P213 CoSi(111) on a P42/nmc ZrO2(101) substrate, coincidence cell 2 by r2SCAN+rVV10 (remark: this method failed a lab check: work of separation) → ideal work of separation (W_sep) 2.01 J/m2